First-principles data

tetragonal ThSiSe [I4/mmm], neutral Se-on-Si antisite defect, 30-site supercell | GAM (remark: doubtful) | density of states within about 0.4 eV of the Fermi level: 0.259 states/eV per atom